Computed values

Crystal; Symmetry; Case; Functional; Remark; Result; experiment
BiMnNbO6; P312; -; DFT (r2SCAN); -; E_form -2.18 eV/atom; -
Ca3Mn2O5; #12; -; r²SCAN+U; -; net magnetic moment μ 0.00 μ_B/atom; -
LiMn2O2(PO4); #2; element: Li; r²SCAN+U; -; hull distance of the fully Li-depleted structure 92 meV/atom; -
TaSCl; #157; -; r²SCAN+rVV10; -; net magnetic moment μ 0.00 μ_B/atom; -
Cs3AuF6; #12; -; DFT (PBEsol); -; average volume per atom 22.9 Å3/atom; -
PbCdInF7; #8; -; hybrid DFT (HSE06); -; computed E_g 5.84 eV; -
KMg2Cd2P3; #166; -; r²SCAN+rVV10; -; average volume per atom 23.6 Å3/atom; -
NaMgAs; #216; -; hybrid DFT (HSE06); -; computed minimum vertical gap between the valence and conduction bands 1.69 eV; -
BiGaO3; #161; -; DFT (r2SCAN); -; E_form -1.65 eV/atom; -
KCuO2 (potassium cuprate(III)); #63; -; DFT (PBE); -; net magnetic moment μ 0.00 μ_B/atom; -
weberite manganese pyroantimonate; -; -; r²SCAN+U; the magnetic order is undecided; net magnetic moment μ 0.00 μ_B/atom; -
NaCrO2 (sodium chromium oxide); #186; -; DFT (PBE); -; E_form -1.88 eV/atom; NaCrO2 (hexagonal, R-3m): formation enthalpy -876.5 kJ/mol (298 K)